Simulation summary

formula, symmetry, case, method, result
Y2TiPd9, No. 123, "neutral vacancy on the Pd sublattice (site 2 of 4), supercell size: 24 atoms, reference: pure elements", PBEsol, E_f 1.62 eV
PbBiO2F, No. 11, "(100) surface, 12.3 Å thick film", HSE06, EA 2.15 eV
Ba2CdAsBi, No. 36, -, HISS, calculated E_g 0.60 eV
rock-salt GaN, Fm-3m, "V substituting for Ga, 1 in 16", PBEsol, ΔE_sub -0.82 eV